Calculated properties

compound & system & functional & remark & average effective coordination number of Hf & average Hf bond length [Å] & average Bader charge of Hf [e] & average number of cation neighbors of N & average N bond length [Å] & average Bader charge of N [e] \\
\hline
isolated (0001)-oriented La$_{2}$O$_{3}$ film with 6 cation layers, taken from the hexagonal P-3m1 structure & indexed on a 3.9 × 3.9 × 6.1 Å cell, 2×2 cell, bare, doped with 1 Hf for La and 1 N for O per 53 Å² cell, dopants in the second cation layer & r²SCAN+rVV10 & not checked against measurements & 5.0 & 2.082 & 2.45 & 5 & 2.550 & -1.75 \\